[r2SCAN] SrGd2O4 (space group Fd-3m): number of 5d electrons per gadolinium atom in filled states = 1.2, band center ε_5d − E_VBM of occupied Gd states = -2.05 eV, number of 4f electrons per gadolinium atom in filled states = 7.1, band center ε_4f − E_VBM of occupied Gd states = -2.06 eV, number of 2p electrons per oxygen atom in filled states = 5.0, band center ε_2p − E_VBM of occupied O states = -1.55 eV
[r²SCAN+rVV10] orthorhombic KTlCdGeTe4 (space group #23): number of 3p electrons per potassium atom in filled states = 6.0, band center ε_3p − E_VBM of occupied K states = -13.67 eV, number of 6s electrons per thallium atom in filled states = 1.9, band center ε_6s − E_VBM of occupied Tl states = -4.65 eV, number of 6p electrons per thallium atom in filled states = 1.2, number of 4d electrons per cadmium atom in filled states = 10
[r²SCAN+U] trigonal Ba3MnTi2O9 (space group #164): magnetic moment = 0.00 μB per atom
[r²SCAN+U+rVV10] orthorhombic ordered CoBr1.5Cl0.5 (space group #25): magnetic moment = 0.00 μB per atom
[r²SCAN+rVV10] orthorhombic TbFe(CN)6·4H2O (space group #63): electron effective mass m* = 5.30 m₀
[r2SCAN] monoclinic BiCu(PO4)2 (space group #11): elastic modulus c44 = 29.6 GPa, elastic modulus c55 = 25.5 GPa, elastic modulus c66 = 15.4 GPa, elastic modulus c15 = 5.5 GPa, elastic modulus c25 = 15.6 GPa, elastic modulus c35 = 14.1 GPa
[r²SCAN+rVV10] K2MgUTe4 (space group P2/m): magnetic moment = 0.25 μB per atom
[r2SCAN] monoclinic Y2Ru2Sn2C (space group #12): volume per atom = 20.0 Å3/atom
[r2SCAN] La8PtZn2 (space group C2/m): shear modulus = 12.9 GPa, E = 34.9 GPa, Poisson's coefficient ν = 0.35, density = 7.05 g/cc, bulk modulus = 38.5 GPa, AU = 0.98
[r2SCAN] trigonal V10Ge6B (space group #162): magnetization = 0.020 T, spin polarization P at the Fermi energy = 17 %
[r2SCAN] monoclinic Tl2Cu2HfS4 (space group #12): volume per atom = 21.1 Å3/atom
[r2SCAN] orthorhombic Ga2SiF6 (space group #58): number of 2p electrons per fluorine atom in filled states = 5.6, band center ε_2p − E_VBM of occupied F states = -4.73 eV